Task: estimate the HSE06 ΔSCF on r2SCAN+rVV10 geometries result for an F atom (in a molecule with no bond to the surface; bonded to Cl; F-Cl 1.60 Å) of intact adsorbed ClF3 on fluorinated m-HfO2(-111) at a coverage of 18.3 F atoms nm⁻² (coverage 0.76 per nm²) (remark: its lab check passed, but had no case like this; the surface is metastable, as it has a lower form; partly dissociated, with a bond stretched by over 18%; a bond of the surface opens; less sure, as electrons probably drifted into a level that the hole pulls down).
Answer: F 1s core-level binding energy (CLBE, from the surface's pre-adsorption vacuum level, aligned to one measured peak) 694.80 eV